First-principles data

Q: What does PBEsol ΔSCF on r2SCAN+rVV10 geometries give for a C atom (bonded to H, 2 C and Zr; one of 5 alike) of intact adsorbed ZrCp(NMe2)3 on hydroxylated m-HfO2(-111) slab with 2.3 singly coordinated and 2.3 bridge-bonded OH groups per nm² of surface (adsorption density 0.76 nm⁻²) (remark: its lab check passed, but had no case like this)?
A: The core-level C 1s binding energy (from the vacuum level of the adsorbate-free surface, calibrated to one measured line) is 290.03 eV.

Task: estimate the DFT (LDA) result for wz-GaN:Mg,Hf with 8.33% Mg and 8.33% Hf as percentages of all cation sites ((0001) monodomain film, in-plane biaxial strain 0%, a single quasi-random Ga40Mg4Hf4N48 configuration) (remark: not checked against measurements).
Answer: elastic constant C11 324 GPa, elastic constant C12 138 GPa, elastic constant C13 110 GPa, elastic constant C33 325 GPa and elastic constant C44 85 GPa

Q: What does HSE06 at r2SCAN's lattice give for P substituting for O in Ga1 In1 O4 Zn1 (P2/m, no. 10) (Ga and Zn ordered in rows, charge -1, Cs symmetry, atom: the defect's P, with 1 Zn and 3 In as neighbours) (remark: the structure may be metastable in r2SCAN)?
A: The single-atom (Einstein) wavenumber (stiffest axis, with all other atoms held) is 490 cm-1.

Task: estimate the rev-vdW-DF2 result for the reaction Rh(Me-amd)(CO)2(g) + 13/2 H2O2(g) → Rh(s) + 4 CO2(g) + 2 HCN(g) + 3 H2(g) + 7 H2O(g) (Me-amd: N,N'-dimethylacetamidinate) (remark: this method missed its lab check, putting depositions too far uphill).
Answer: electronic reaction energy -17.17 eV, reaction free energy with each gas at 1 bar (200 °C) -23.23 eV, reaction free energy with each gas at 1 bar (300 °C) -24.31 eV and reaction free energy with each gas at 1 bar (400 °C) -25.39 eV

Task: estimate the rev-vdW-DF2//r2SCAN+rVV10 result for the reaction N-H* + MoO2Cl2 → N-MoO2Cl* + HCl at a full inhibitor layer of benzotriazole (bound by benzotriazole + NH2* → C6H4N3* + NH3; 3.4 per nm²) on amorphous Si3N4 with surface densities of 4.3 NH2 and 4.3 NH per nm² (simulation cell cross-section 1.16 nm²) (remark: not checked against measurements; its edge-sharing tetrahedra may be unusually reactive; one patch of a glass that a learned potential made; other bonds change too; the by-product is still bonded; the slab has a lower form).
Answer: reaction energy (from the separated reactants to an intermediate that still holds the by-product) -0.07 eV

Task: estimate the HSE06 on r2SCAN+rVV10 geometries result for boron-doped wurtzite GaN (12.5% of cation sites) (no applied stress, one quasirandom Ga42B6N48 supercell, single-domain homogeneous reversal by way of the h-BN-type structure).
Answer: calculated band gap (at the transition state) 3.19 eV

Task: estimate the DFT (PBEsol) result for fcc Cu asymmetric 52.2° Σ75 GB (3 -4 0)/(2 -11 10) with C segregation (lowest-energy configuration from the search, coverage 8.34 nm⁻²) (remark: not checked against measurements; the solute changed the boundary's structure; a lower structure may exist).
Answer: segregation energy from its most stable site in bulk Cu (negative if bound) (mean per solute atom) -1.34 eV

Q: What does binary-encounter-Bethe (BEB) theory on Hartree-Fock orbitals with an ωB97M-V threshold give for gaseous SF4Br (name: bromotetrafluorosulfur) (remark: not checked against measurements; a species has a lower, rearranged form)?
A: The total electron-impact ionization cross section at 100 eV is 9.92 Å², the total electron-impact ionization cross section at 200 eV is 8.64 Å², the total electron-impact ionization cross section at 500 eV is 5.50 Å² and the total electron-impact ionization cross section at 1000 eV is 3.46 Å².

Q: What does r2SCAN on r2SCAN+rVV10 geometries give for 2H-phase MoS2 (P63/mmc) with 2% V-for-Mo substitution (dopant concentration 3.7×10²⁰ cm⁻³) (layered bulk crystal, periodically repeated neutral dopants, lattice parameters fixed at the undoped r2SCAN+rVV10 values) (remark: the same calculation in HSE06 missed its lab check)?
A: The change from spin-orbit coupling in the optical effective mass (undoped host with as many holes in rigid bands) is 0.0 %.

Task: estimate the DFT (PBEsol) result for diffusion of interstitial N in rock-salt TiC (Fm-3m, no. 225) (path: the lowest for long-range travel) (remark: not checked against measurements).
Answer: migration barrier 2.85 eV

Q: What does ωB97M-V/SMD//B3LYP-D4 with no outer waters give for [NbO(O2)2(H2O)2]- in aqueous media (roughly pentagonal bipyramidal, singlet, ligand bound by 4 O; ligand, in any protonation state: peroxide)?
A: The lowest Wiberg bond order from Nb to the ligand's O is 0.62, the highest Wiberg bond order from Nb to the ligand's O is 0.68, the Wiberg bond order from Nb to oxo is 1.69, the lowest Wiberg bond order from Nb to water is 0.15 and the highest Wiberg bond order from Nb to water is 0.29.

Task: estimate the RPBE//rev-vdW-DF2 result for Ta(CH3O)* + H* → Ta* + CH3OH* on the silicon-terminated (10-12) surface of TaSi2 (remark: the saddle is only one stage's, and another may be higher; DFT didn't follow the whole path).
Answer: activation barrier from the separately adsorbed reactants 2.30 eV

Q: What does CCSD(T)//ωB97X-D3(BJ) give for O⁺ fragment ion production via e⁻ + CH2CHO → C2H3 + O⁺ + 2e⁻ in the gas phase (parent molecule: vinoxy radical) (remark: not checked against measurements)?
A: The thermochemical threshold energy at 0 K is 18.87 eV.

Task: estimate the r2SCAN+rVV10//rev-vdW-DF2 result for AlH(CH3)2Br adsorbed on Al-terminated γ-TiAl(110) (remark: the same calculation in rev-vdW-DF2 missed its lab check; a bond is so stretched that an adsorbate may be little more than its pieces; some starts fell apart, so it may be short-lived; the slab's lower magnetic state isn't used).
Answer: formation energy (against Al(s), HBr(g), CH4(g) and H2(g)) -1.48 eV

Q: What does DFT (r2SCAN) give for an O atom (bonded to 4 In at 2.13 to 2.25 Å) in amorphous mixed oxide of indium, gallium and zinc in the atomic proportions 2:1:3 (non-defective cell, melt-quench realization 1) (remark: such values missed their lab check; a learned potential made the glass)?
A: The quadrupole coupling C_Q of ¹⁷O is -1.60 MHz and the field-gradient asymmetry η is 0.87.

Q: What does rev-vdW-DF2 give for N(CH3)2 adsorbed on Al/Rh-terminated RhAl(110)?
A: The shortest bond from adsorbate N to surface Al is 1.95 Å, the shortest bond from adsorbate N to surface Rh is 2.28 Å, the longest C-H bond length within the adsorbate is 1.12 Å and the C-N bond length within the adsorbate is 1.47 Å.

Q: What does ωB97M(2) with measured sublimation enthalpies and rev-vdW-DF2's formation energy of the solid give for the reaction TiI4(g) + 4 SiHCl3(g) + 2 H2(g) → TiSi2(s) + 2 SiCl4(g) + 4 HCl(g) + 4 HI(g) (remark: the same calculation in ωB97M-V missed its lab check)?
A: The reaction enthalpy at 298 K is 5.38 eV.

Q: What does r2SCAN-D4//ωB97X-D3(BJ) give for SnH⁻ formation by electron attachment to gas-phase SnHI with loss of a neutral iodine atom (remark: not checked against measurements)?
A: The thermochemical threshold energy at 0 K is 1.42 eV.

Q: What does rev-vdW-DF2 give for B on In's site in free-standing monolayer InSe (remark: a lower bound, as the guest's own compounds aren't counted; not checked against measurements)?
A: The formation energy when neutral (In-rich, with B from α-B) is 1.70 eV and the formation energy when neutral (Se-rich, with B from α-B) is 0.81 eV.

Q: What does r2SCAN+rVV10 on rescaled rev-vdW-DF2 geometries give for B diffusion into the Si-terminated (112) surface of tetragonal MoSi2 (θ_B = 1.2 atoms/nm², lowest surface minimum → lowest subsurface minimum ≤ 2.15 Å deep) (remark: not checked against measurements)?
A: The overall barrier (without zero-point energy) is 0.36 eV.

Task: estimate the DFT (r2SCAN) result for vacancy-compensated Co-doped ZrO2 in the antipolar Pbca structure, 6.25% Co on cation sites, 3.12% V_O on O sites (σ = 0, single SQS configuration, Zr30Co2O62) (remark: not checked against measurements).
Answer: energy relative to the polar Pca21 phase -6.3 meV per formula unit

Q: What does DFT (LDA) give for wurtzite AlN with B on 4.17% of the cation sites ((0001) film at -1% biaxial strain, one quasi-random Al46B2N48 cell, single domain) (remark: not checked against measurements)?
A: The elastic constant C11 is 424 GPa, the elastic constant C12 is 161 GPa, the elastic constant C13 is 116 GPa, the elastic constant C33 is 410 GPa and the elastic constant C44 is 114 GPa.

Task: estimate the r2SCAN+rVV10 result for the reaction GaH(g) + H* → GaH2* (insertion in a surface bond) at a surface N atom on H-terminated GaN(000-1) (H on 3 of every 4 surface atoms, 1.05 nm² slab cell).
Answer: Ga-N distance at the transition state (a bond that the reaction forms) 3.08 Å, Ga-H distance at the transition state (a bond that the reaction forms) 1.73 Å, N-H distance at the transition state (a bond that the reaction breaks) 1.60 Å and lower bound on the transition state's imaginary frequency 991 cm-1

Q: What does r2SCAN+rVV10 give for the band of the Hf-N stretch of N bonded to two C and Hf (mixed with the skeletal bend at N bonded to two C and Hf; the lower in wavenumber of 2 such; 2 modes per cell) at the reacting site before the step O-H* + O-Hf(NEtMe)3* → (O)2Hf(NEtMe)2* + HNEtMe (earlier: Hf(NEtMe)4 binds at O-H and loses NEtMe as HNEtMe) on amorphous SiO2 surface carrying 4.1 × 10¹⁴ OH/cm² (supercell cross-section 1.5 nm²) (remark: not checked against measurements; one small patch, and a learned potential made the glass)?
A: The infrared intensity (per cell, field normal to the surface) is 2.9 km/mol.